First-principles data

Within hybrid DFT (HSE06), ZrRuCu2 [P4/mmm] is found to have a N(E) within ~0.2 eV of E_F of 0.146 states/eV per atom.

Mo4N3 [I4/mmm] (on the lattice of Nb4N3) was studied in DFT (r2SCAN), where its N(E) within ~0.2 eV of E_F equals 1.004 states/eV per atom.

Ag5Al [P-62m] was studied in LDA+SOC, where its N(E) within ~0.2 eV of E_F equals 0.283 states/eV per atom.

ZrSn2CuN [P4/mmm] was studied in DFT (r2SCAN) (remark: doubtful), where its N(E) within ~0.2 eV of E_F equals 0.423 states/eV per atom.

WNb2Mo3 [P4/mmm] was studied in rev-vdW-DF2, where its N(E) within ~0.2 eV of E_F equals 0.540 states/eV per atom.

AgGeSeS2 [C2/m] was studied in HSE12s, where its N(E) within ~0.2 eV of E_F equals 0.528 states/eV per atom.

MgSc2Ru [P4/mmm] was studied in SCAN, where its N(E) within ~0.2 eV of E_F equals 0.481 states/eV per atom and its mean Fermi velocity ⟨v_F⟩ equals 3.839 10⁵ m/s.

Au5Ag [Cmmm] (+1% uniaxial strain along [010]) was studied in BEEF-vdW, where its N(E) within ~0.2 eV of E_F equals 0.289 states/eV per atom, its energy difference ΔE with respect to the unstrained lattice equals 0.170 meV/atom and its uniaxial stress σ (positive in tension) equals 0.405 GPa.

Nb5Ru [Cmmm] was studied in HISS, where its N(E) within ~0.2 eV of E_F equals 0.644 states/eV per atom.

ZrAuAl2 [P4/mmm] was studied in LAK, where its N(E) within ~0.2 eV of E_F equals 0.377 states/eV per atom and its mean Fermi velocity ⟨v_F⟩ equals 6.547 10⁵ m/s.

TaMoRuPt [Ama2] was studied in rev-vdW-DF2, where its N(E) within ~0.2 eV of E_F equals 0.938 states/eV per atom.

tantalum monoxide [R-3m] (on the lattice of VO) was studied in r2SCAN+SOC, where its N(E) within ~0.2 eV of E_F equals 0.330 states/eV per atom and its mean Fermi velocity ⟨v_F⟩ equals 9.745 10⁵ m/s.

Within DFT-PBEsol, VTiGe [P-62m] is found to have a N(E) within ~0.2 eV of E_F of 0.842 states/eV per atom, a Voigt–Reuss–Hill shear modulus of 65.90 GPa, an E_Hill of 173.7 GPa, a C11 of 243.5 GPa, a C12 of 130.4 GPa and a C13 of 116.6 GPa.

Within r2SCAN+rVV10, hafnium disilicide [P6222] (on the lattice of VSi2) is found to have a N(E) within ~0.2 eV of E_F of 0.294 states/eV per atom.

Within hybrid DFT (HSE06), SrAl3Si [I4mm] (remark: doubtful) is found to have a N(E) within ~0.2 eV of E_F of 0.314 states/eV per atom.

SnPtS2Te2 [P3m1] (-1% biaxial strain in the (0001) plane) was studied in r2SCAN+D3(BJ), where its N(E) within ~0.2 eV of E_F equals 0.225 states/eV per atom, its energy difference ΔE with respect to the unstrained lattice equals 1.877 meV/atom and its average in-plane stress (σ_xx + σ_yy)/2 (tensile > 0) equals -1.240 GPa.

MgNi2Ga [P4/mmm] was studied in r2SCAN+rVV10, where its N(E) within ~0.2 eV of E_F equals 0.547 states/eV per atom and its mean Fermi velocity ⟨v_F⟩ equals 4.938 10⁵ m/s.

Within r2SCAN+SOC, Ta5Mo3 [Cmmm] is found to have a N(E) within ~0.2 eV of E_F of 0.843 states/eV per atom.

Within DFT (r2SCAN), ZrNi2P2 [I4/mmm] (+1% biaxial strain in the (100) plane, other dimensions held) is found to have a N(E) within ~0.2 eV of E_F of 0.376 states/eV per atom, an energy difference ΔE with respect to the unstrained lattice of 3.562 meV/atom and an average in-plane stress (σ_xx + σ_yy)/2 (tensile > 0) of 4.109 GPa.

Within DFT (r2SCAN), TiAuZnAl [F-43m] is found to have a N(E) within ~0.2 eV of E_F of 0.722 states/eV per atom, a mean Fermi velocity ⟨v_F⟩ of 2.852 10⁵ m/s, an intraband plasma frequency ω_p (isotropic average) of 3.803 eV and a ρ × λ (directional average) of 13.42 10⁻¹⁶ Ω m².

Within OFR2, ScZrAl [I4mm] is found to have a N(E) within ~0.2 eV of E_F of 0.753 states/eV per atom and a mean Fermi velocity ⟨v_F⟩ of 3.320 10⁵ m/s.

Within AM05, ScZr2Al6 [P6/mmm] (on the lattice of ScZr2Ga6) is found to have a N(E) within ~0.2 eV of E_F of 0.401 states/eV per atom.

Au4CuSn [Cmmm] was studied in optB86b-vdW, where its N(E) within ~0.2 eV of E_F equals 0.303 states/eV per atom.

Ti2NbRuAl4 [Pmmm] was studied in DFT-PBEsol, where its N(E) within ~0.2 eV of E_F equals 0.701 states/eV per atom.

Nb3C [Cmcm] was studied in r2SCAN+D3(BJ)-ATM, where its N(E) within ~0.2 eV of E_F equals 0.440 states/eV per atom.

ScTiFe4 [F-43m] was studied in BEEF-vdW (remark: doubtful), where its N(E) within ~0.2 eV of E_F equals 0.702 states/eV per atom, its degree of spin polarisation around E_F equals 8.86 % and its largest local spin magnetic moment μ_spin equals 2.000 μB.

ZrIrCoAl [F-43m] was studied in BEEF-vdW, where its N(E) within ~0.2 eV of E_F equals 0.316 states/eV per atom, its mean Fermi velocity ⟨v_F⟩ equals 4.116 10⁵ m/s, its degree of spin polarisation around E_F equals 95.76 % and its largest local spin magnetic moment μ_spin equals 1.038 μB.

V2In [I4/mmm] (-1% biaxial strain in the (001) plane) was studied in DFT (r2SCAN), where its N(E) within ~0.2 eV of E_F equals 0.616 states/eV per atom, its mean Fermi velocity ⟨v_F⟩ equals 3.907 10⁵ m/s, its energy difference ΔE with respect to the unstrained lattice equals 2.878 meV/atom and its average in-plane stress (σ_xx + σ_yy)/2 (tensile > 0) equals -2.924 GPa.

Zr2Ir [I4/mcm] (+1.5% shear strain between [100] and [001]) was studied in DFT-PBEsol, where its N(E) within ~0.2 eV of E_F equals 1.197 states/eV per atom, its energy difference ΔE with respect to the unstrained lattice equals 0.467 meV/atom and its shear stress τ equals 0.513 GPa.

Mn [R-3m] (+2% biaxial strain in the (0001) plane) was studied in hybrid DFT (HSE06) (remark: doubtful: the cell may not be fully relaxed), where its N(E) within ~0.2 eV of E_F equals 0.811 states/eV per atom, its mean Fermi velocity ⟨v_F⟩ equals 3.812 10⁵ m/s, its energy difference ΔE with respect to the unstrained lattice equals 15.28 meV/atom and its average in-plane stress (σ_xx + σ_yy)/2 (tensile > 0) equals 11.04 GPa.

Ta5Mo [P4/mmm] was studied in WC, where its N(E) within ~0.2 eV of E_F equals 1.131 states/eV per atom.

Hf2Mn [I4/mmm] was studied in AM05, where its N(E) within ~0.2 eV of E_F equals 1.442 states/eV per atom and its mean Fermi velocity ⟨v_F⟩ equals 2.433 10⁵ m/s.